Simulation summary

Within r²SCAN, silver metasilicate (P2₁/c) is found to have a modulus of rigidity of 17 GPa and a Young's modulus E of 47 GPa.